{"compound": "LuTe₂", "space_group": "P3̄m1", "method": "r2SCAN+D4", "crystal density [g/cc]": 7.16, "signed distance to the hull of all other phases (positive above) [meV per atom]": 207, "DOS(E_F) [per eV per atom]": 0.71}
{"compound": "Si₂OS₃", "space_group": "P3̄1m", "method": "r2SCAN+rVV10", "crystal density [g/cc]": 2.22, "signed distance to the hull of all other phases (positive above) [meV per atom]": 47, "cohesion energy [eV atom⁻¹]": 4.90}